DFT results

amorphous 5:1:6 indium-gallium-zinc oxide, O atom (bonded to 1 Ga and 3 Zn at 1.88 to 2.18 Å), defect-free quenched configuration #1; DFT (r2SCAN) (remark: such values missed their lab check; a learned potential made the glass); oxygen-17 quadrupolar coupling C_Q: -3.24 MHz; electric field gradient asymmetry parameter: 0.35